Calculated properties

Within vdW-DF3-opt2, tetragonal Au2AsPO8 in P-4, tetragonal is found to have a hole mass (harmonic mean over directions) of 2.819 m_e, a shear modulus (Hill average) of 37.44 GPa, a Young's modulus (Hill average) of 92.96 GPa, a highest zone-centre vibration of the computed cell of 970.2 cm⁻¹, an energy of mixing from AuAsO4 and AuPO4 in the I-4 structure of 8.124 meV/atom and a Poisson's ratio (Hill average) of 0.241.
Within r2SCAN+rVV10, a free-standing 2D crystal of hexagonal ZrSe2 in P63mc, hexagonal (1 layer) is found to have a hole mass (harmonic mean over directions) of 0.199 m_e.
Within PBEsol, rhombohedral ordered AlP0.4As0.2Sb0.4 in R3m, rhombohedral (remark: doubtful: the gap is so narrow that the bands may be inverted) is found to have a hole mass (harmonic mean over directions) of 0.271 m_e.
Within r2SCAN+D3(BJ), monoclinic As3PTe6 in Cm, monoclinic (remark: doubtful: the gap is so narrow that the bands may be inverted) is found to have a hole mass (harmonic mean over directions) of 0.145 m_e.
Within LDA, monoclinic Ga2Te5 in C2/m, monoclinic (remark: doubtful: the gap is so narrow that the bands may be inverted) is found to have a hole mass (harmonic mean over directions) of 0.214 m_e.
Within HSE06, triclinic ordered Li2SiSe1.5S1.5 in P1, triclinic is found to have a hole mass (harmonic mean over directions) of 0.879 m_e.
Within PBEsol, tetragonal ordered SrSe0.75Te0.25 in I4/mmm, tetragonal is found to have a hole mass (harmonic mean over directions) of 0.384 m_e, a shear modulus (Hill average) of 26.82 GPa, a Young's modulus (Hill average) of 66.53 GPa, an elastic constant C11 of 100.4 GPa, an elastic constant C12 of 13.30 GPa and an elastic constant C13 of 13.70 GPa.
Within AM05, monoclinic LaInZnTe2Se in Pm, monoclinic is found to have a hole mass (harmonic mean over directions) of 0.615 m_e.
A sheet of AsSe2 in C2/m (5 layers) was studied in vdW-DF2, where its hole mass (harmonic mean over directions) equals 0.276 m_e.
Within r2SCAN, KScSeTe in R3m is found to have a hole mass (harmonic mean over directions) of 0.358 m_e.
cubic Cs2NaScH6 in Fm-3m, cubic was studied in WC, where its hole mass (harmonic mean over directions) equals 1.020 m_e, its shear modulus (Hill average) equals 15.07 GPa, its Young's modulus (Hill average) equals 36.29 GPa, its elastic constant C11 equals 34.18 GPa and its elastic constant C12 equals 13.56 GPa.
Within LDA, a free-standing 2D crystal of monoclinic In6TeS2Se3 in Cm, monoclinic (2 layers) is found to have a hole mass (harmonic mean over directions) of 3.662 m_e.
Within PBEsol, trigonal Ba3As2S8 in P-3m1, trigonal is found to have a hole mass (harmonic mean over directions) of 0.640 m_e, a shear modulus (Hill average) of 17.38 GPa, a Young's modulus (Hill average) of 45.09 GPa, an elastic constant C11 of 57.46 GPa, an elastic constant C12 of 31.29 GPa and an elastic constant C13 of 14.34 GPa.
CsTaP2O8 in C2/m was studied in PBEsol (remark: doubtful), where its hole mass (harmonic mean over directions) equals 3.737 m_e.
tetragonal ordered CuIn0.5Al0.5Te2 in I-42m, tetragonal was studied in LDA, where its hole mass (harmonic mean over directions) equals 0.126 m_e.
Within M11-L, triclinic ordered CdSi0.5Ge0.5P1.5As0.5 in P1, triclinic is found to have a hole mass (harmonic mean over directions) of 0.246 m_e.